Computed values

We ran PET-OMat-S (machine-learned potential) on Ga₂AlP₂As [Imm2] and found that its shear modulus (Hill average) is 45.16 GPa, its Young's modulus (Hill average) is 112.1 GPa, its Poisson's ratio (Hill average) is 0.241, its Vickers hardness (empirical estimate) is 6.818 GPa, its longitudinal speed of sound in a polycrystal is 5.858 km/s and its transverse speed of sound in a polycrystal is 3.421 km/s.
We ran PET-OMAD-S (machine-learned potential) on LiCuCl₂ [P3m1] and found that its shear modulus (Hill average) is 7.51 GPa, its Young's modulus (Hill average) is 21.22 GPa, its elastic constant C11 is 54.97 GPa, its elastic constant C12 is 41.98 GPa, its elastic constant C13 is 28.51 GPa and its elastic constant C33 is 56.82 GPa.